Calculated properties

We ran HSE06+D3 on HfSn2Se6 (space group P-31m) and found that its cell volume per atom is 26.8 Å³ per atom.

When CaHg2 (space group P6/mmm) is calculated with r²SCAN+D3(BJ)-ATM+SOC, the cell volume per atom is 24.3 Å³ per atom.

When V6CrOs3Ru2 (space group Immm) is calculated with r2SCAN meta-GGA, the cell volume per atom is 13.2 Å³ per atom.

When Au3Ag3Al2 (space group P-62m) is calculated with PET-OMat-S (machine-learned potential), the cell volume per atom is 17.3 Å³ per atom.

When Hg2NbF6 (space group P-31m) is calculated with GGA-PBEsol, the cell volume per atom is 16.7 Å³ per atom.

When Nb2SnPb3 (space group Fdd2) is calculated with HSE06 hybrid DFT, the cell volume per atom is 23.5 Å³ per atom.

When Hf2TiPt2NiAl3 (space group Amm2) is calculated with HSE06 hybrid DFT, the cell volume per atom is 16.3 Å³ per atom.

We ran r²SCAN+D3(BJ) on K4In4As3P (space group P1) and found that its cell volume per atom is 29.9 Å³ per atom.